Within r²SCAN+rVV10, Li3AsO4 [Pmn21] is found to have a volume of 10.2 Å^3/atom. A (010) slab of BaSi [Cmcm] was studied in r2SCAN meta-GGA, where its surface formation energy equals 0.30 J m⁻². Within r²SCAN+U, O5ScW [C2/c] is found to have a ρ of 4.50 g/cm3 and a signed distance to the hull of all other phases (positive above) of 217 meV atom⁻¹. Within r²SCAN+U, Ba10Ni5O30Ta4 [R-3m] is found to have an incompressibility of 104 GPa. Hf2O6Th [C2/c] was studied in HSE06 hybrid DFT, where its low-frequency dielectric constant equals 16.8. Within r²SCANh, Ge2NaO5Rb [P21/c] is found to have a theoretical electronic band gap of 4.72 eV. Within r2SCAN meta-GGA, LuN2Sc [R-3m] is found to have an incompressibility of 198 GPa. Within r2SCAN meta-GGA, Ge3O8Pt [P-421m] is found to have a theoretical minimum direct band gap of 1.47 eV. S6Ta3Ti [P6322] was studied in r2SCAN meta-GGA, where its ρ equals 7.20 g/cm3, its signed distance to the hull of all other phases (positive above) equals -36 meV atom⁻¹ and its cohesive energy (E_coh) equals 6.04 eV atom⁻¹. The (110) surface of ScHfPt2 [Fm-3m] was studied in r2SCAN meta-GGA, where its surface formation energy equals 1.31 J m⁻². Phosphorus-site silicon (Si(P)) in IP2Zn [P21/c] was studied in r²SCAN+rVV10, against HSE06's band edges, where its acceptor ionization energy ΔEA from the valence band edge equals 0.59 eV, its ionisation energy of the defect's deepest level with respect to the closer band edge equals 0.59 eV, its E_peak of the acceptor emission equals 1.07 eV and its classical carrier capture barrier ΔEb equals 0.56 eV. Within r²SCAN+DMFT at 600 K with a fixed double counting, paramagnetic, AsFeMn [F-43m] (double counting: fixed, kelvin: 600) is found to have a theoretical paramagnetic-phase band gap from dynamical mean-field theory of 0.0 eV, a largest long-lived local moment along one axis in paramagnetic DMFT of 2.76 μ_B and a maximum root-mean-square z component of the instantaneous local moment in DMFT of 3.16 μ_B. AgAl3Au2O15Y6 [P-62m] was studied in r2SCAN meta-GGA, where its formation energy per atom equals -3.05 eV atom⁻¹. Within r2SCAN meta-GGA, the (201) surface of NaHfPd6 [P4/mmm] is found to have a surface formation energy of 1.36 J m⁻². BeO9Sb2Ta2 [C2/c] was studied in r2SCAN meta-GGA, where its magnetic moment equals 0.00 μB/atom. MoSeS [Pmma] was studied in r2SCAN meta-GGA, where its magnetic moment equals 0.00 μB/atom. Within r²SCAN+rVV10, Bi2MnO14Se2Te [P-31c] is found to have an incompressibility of 47 GPa. ordered Na1.5Li0.5SO4 [P-1] was studied in r²SCAN+rVV10, where its formation energy per atom equals -2.01 eV atom⁻¹. Cd14Te16Ti [P-42m] was studied in r²SCAN+rVV10, where its ρ equals 5.64 g/cm3, its signed distance to the hull of all other phases (positive above) equals 72 meV atom⁻¹ and its cohesive energy (E_coh) equals 2.53 eV atom⁻¹. Within r²SCAN+rVV10, BaNb3Te3 [P63/m] is found to have a volume of 27.6 Å^3/atom. Within HSE06 hybrid DFT, ordered In0.25Ga0.75As0.75P0.25 [Pmn21] is found to have a theoretical electronic band gap of 1.37 eV. Within r2SCAN meta-GGA, a (120) slab of MgS [P4] is found to have a surface formation energy of 0.49 J m⁻². Within r2SCAN meta-GGA, Fe2La3Sb6 [Cmme] is found to have a magnetic moment of 0.00 μB/atom. Within r2SCAN meta-GGA, C3Ga4 [R-3m] is found to have a volume of 12.3 Å^3/atom.